DFT results

When a neutral missing S atom (site 3 of 4) in trigonal GeSb4S7 (P-3m1) (36 atoms per supercell, pure elements as reference) is calculated with HSE06 (remark: doubtful: it includes the strain energy of another functional's geometry), the E_form is 1.07 eV.